First-principles data

TiSSe, sheet, parallel bilayer, Se-on-Ti stacking by DFT-r2SCAN → density of states within about 0.2 eV of the Fermi level 0.193 states/eV per atom
TaS₂, sheet, two monolayers stacked with a 180° twist, sulfur over hollow sites by PBE+D3(BJ) → density of states within about 0.2 eV of the Fermi level 0.737 states/eV per atom, binding energy of the two layers 0.543 J/m²
TiSe2, sheet, two layers, parallel, Se over Se by DFT (LDA) → density of states within about 0.2 eV of the Fermi level 0.310 states/eV per atom
PbTl₂GeTe₂, sheet by PBE+D3(BJ) → density of states within about 0.2 eV of the Fermi level 0.054 states/eV per atom